crystal	symmetry	functional	remark	ΔE_mix vs. R3m MgCdZn2S4 and R3m MgCdZn2Se4 [meV/atom]
ordered Mg0.25Cd0.25Zn0.5Se0.25S0.75	Cm	r2SCAN meta-GGA	doubtful: it includes the strain energy of another functional's geometry	20.98